Simulation summary

* Li2GeSiO5 in Cm: r2SCAN+rVV10 cell volume per atom 13.8 Å³ per atom
* ClOF3 in P-1: r2SCAN+rVV10 cell volume per atom 14.2 Å³ per atom